Calculated properties

disodium peroxide in Immm, orthorhombic, (011) surface plane | the study of adsorption in HSE06 (starting from r2SCAN's structures) | HSE06-calculated hydrogen adsorption energy ΔE_H -1.07 eV